HSE12s predicts that corundum-type In2S3(11-20) (film 9.9 angstroms in thickness) has a valence band maximum below the vacuum level of 6.90 eV.
GGA-PBEsol predicts that MnPd4Al5 [P4/mmm] has a formation enthalpy of -0.75 eV atom⁻¹.
BEEF-vdW gives thallium replacing indium (2-fold site) in In2SnBi2 [C2/m] (substituted fraction x = 1/12) (remark: doubtful: it includes the strain energy of another functional's geometry) a substitution energy E_sub of 0.01 eV.
r²SCAN gives Rb2TlTb3S6 [C2/m] a formation enthalpy of -2.07 eV atom⁻¹.